Crystal & Space group & System & Functional & Computed direct band gap [eV] \\
\hline
Mg$_{2}$CaS$_{3}$ & Immm & - & HSE06 & 4.250 \\
Ga$_{2}$In$_{3}$P$_{2}$Sb$_{3}$ & C2 & +1.6% biaxial strain in the (010) plane, other dimensions held & HSE06 & 0.615 \\